Crystal	System	Method	Remark	Result
Si$_3$H$_8$(ads) → SiH$_3$SiHSiH$_3$(ads) + H(ads) over EtCp-precovered (1.9 per nm²) Co/Si-terminated CoSi(100)	surface cell area 1.56 nm²	rev-vdW-DF2	the barrier may be too high, as the path starts above the reactants' lowest state	transition-state Si–H bond length for the bond being broken 2.78 Å; ν$_{imag}$ of the transition state (magnitude, slab frozen) 443 cm⁻¹; transition-state net Bader charge of the adsorbate -0.30 e; ZPE correction to the forward barrier -0.08 eV
surface reaction Si$_3$H$_8$(ad) → SiH$_3$SiHSiH$_3$(ad) + H(ad) on the Si termination of C54-TiSi$_2$(111) in the presence of 15.4 preadsorbed F atoms per nm²	surface cell area 1.36 nm²	rev-vdW-DF2	the layer has a lower arrangement that the search missed; the surface itself rearranges; counts from the reactant's rearranged layer; the top may be too high, as its layer is in a higher form than the reactant's; may include a further rebuilding of the surface	transition-state Si–H bond length for the bond being broken 2.01 Å; ν$_{imag}$ of the transition state (magnitude, slab frozen) 528 cm⁻¹; transition-state net Bader charge of the adsorbate -0.05 e; ZPE correction to the forward barrier -0.04 eV
reaction SiHCl3* → SiCl3* + H* on Si-terminated IrSi(011) (axes b < a < c) precovered with 2.5 CH2CHCH2 per nm²	surface cell area 1.57 nm²	rev-vdW-DF2	the saddle has no imaginary mode on a rigid slab	transition-state Si–H bond length for the bond being broken 2.35 Å; transition-state net Bader charge of the adsorbate -0.47 e; ZPE correction to the forward barrier -0.07 eV
Si$_2$H$_6$* + Br* → SiH$_3$SiH$_2$* + HBr* on Si-terminated TaSi$_2$(10-12) with a Br precoverage of 7.9 per nm²	surface cell area 1.53 nm²	rev-vdW-DF2	the layer has a lower arrangement that the search missed; the barrier may be too high, as the path starts above the reactants' lowest state; the surface itself rearranges; the layer rearranges into a higher form than its reference, and a lower one may exist; may include a further rebuilding of the surface	transition-state Si–H bond length for the bond being broken 1.71 Å; H–Br distance in the transition state, forming bond 2.00 Å; ν$_{imag}$ of the transition state (magnitude, slab frozen) 638 cm⁻¹; transition-state net Bader charge of the adsorbate -0.39 e; ZPE correction to the forward barrier -0.07 eV
reaction SiHBr* → SiBr* + H* on Si-terminated ZrSi$_2$(021) (axes c < a < b)	-	rev-vdW-DF2	-	transition-state Si–H bond length for the bond being broken 2.04 Å; ν$_{imag}$ of the transition state (magnitude, slab frozen) 751 cm⁻¹; transition-state net Bader charge of the adsorbate -0.59 e; ZPE correction to the forward barrier -0.08 eV